According to r2SCAN, beryllium telluride (F-43m) (-0.8% biaxial strain in the (111) plane) has a directional harmonic mean hole mass ⟨1/m_h*⟩⁻¹ of 0.287 mₑ, a strain-induced change in total energy of 1.325 meV/atom and an average in-plane stress (σ_xx + σ_yy)/2 (tensile > 0) of -1.193 GPa.
At the LDA level, MoCo2Al (Fm-3m) (spins 90° spiral) shows a net spin moment of 0.0 μB per atom.
According to MACE-MPA-0 (machine-learned potential), Y3TaS7 (Cmcm) has a formation energy from the elements of -1.6 eV/atom.
According to HSE06, Sn3AgNi3 (Cm) has a formation energy from the elements of -0.1 eV/atom.
According to PBEsol, GaInFe4N2 (P-6m2) has a formation energy from the elements of -0.1 eV/atom.
At the HSE06 level, CoIn6 (P4/mmm) (-2% uniaxial strain along [100]) shows a computed energy gap of 0.0 eV.
At the r2SCAN level, stannite CZGSe (I-42m) shows a cell length a of 5.579 Å, a lattice parameter c of 11.19 Å, a density of 5.541 g/cc, an average nearest-neighbor distance ⟨d_NN⟩ of 2.405 Å, a distance from zinc to the closest atom in its first coordination shell of 2.477 Å and a largest Zn–ligand distance in the first coordination shell of 2.477 Å. In experiments on it, a = 5.606 Å (reported as stannite, Cu/Zn disorder likely, X-ray diffraction) and the density is 5.5 g/cm³ (tetragonal stannite, observed).
According to PBE0, SnTiBa2O6 (P4/mmm) has a computed energy gap of 4.1 eV.
At the r2SCAN level, In2AgCl7 (R-3m) shows an electron effective mass of 0.27 mₑ.
At the PET-OMAD-S+D3(BJ) (machine-learned potential) level, CaSr2Br6 (C2/m) (+0.75% uniaxial strain along [001]) shows a strain-induced change in total energy of 0.177 meV/atom and a uniaxial stress (+ tensile, − compressive) of 0.245 GPa.
According to r2SCAN, Ga2AlSb2As (C2221) (remark: without LO-TO splitting) has a highest optical phonon frequency at Γ of 348 cm-1.
According to r2SCAN, IrBaCs2O4 (I-4m2) (remark: not the ground state) has a V/N of 21 A^3/atom.
At the HSE06 level, AlCd3Ni4 (I4/mmm) shows a V/N of 14 A^3/atom.
According to r2SCAN, AlIn6P3As4 (R3m) has a V/N of 21 A^3/atom.
At the r2SCAN level, CoFeRu4Sc6 (P4/mmm) (+2% uniaxial strain along [100]) (remark: doubtful) shows a strain-induced change in total energy of 5.480 meV/atom and a uniaxial stress (+ tensile, − compressive) of 2.056 GPa.
According to HSE06, AlGa3PAs3 (P3m1) (-1% biaxial strain in the (10-10) plane) has a computed minimum direct energy gap of 1.635 eV.